amorphous SiO2 surface bearing 4.1 OH groups per nm², reaction O-H* + MoCp2H2 → O-MoH(C5H5)2* + H2 (MoCp2H2 = bis(cyclopentadienyl)dihydridomolybdenum), in-plane cell area 1.45 nm²
functional: HSE06-D3(BJ)//r²SCAN+rVV10
remark: r2SCAN+rVV10 missed its lab check on barriers; a higher saddle may lie on the way; one patch of a glass that a learned potential made; the adsorbed and transition states count from slightly different forms of the surface; the reference surface relaxed to a lower form; the slab has a lower form; the surface rearranged as it relaxed
activation energy E_a referenced to the adsorbed state: 1.62 eV

stepped Si(001)-(2×1) with nonrebonded SB steps, H-terminated except at the reaction site, reaction C2H2(g) → C2H2* (addition to dangling bonds; one C atom bonds to each site) at two neighbouring atoms of a step's edge (bare Si and bare Si), in-plane supercell area 4.73 nm²
functional: rev-vdW-DF2//r²SCAN+rVV10
remark: r2SCAN+rVV10 missed its lab check on barriers; a spin crossing wasn't calculated
E_a (relative to the adsorbed state): -0.08 eV
E_TS relative to separated reactants: -0.97 eV
E_a,rev: 2.35 eV
overall activation energy, largest rise from any state to a later one: 0.00 eV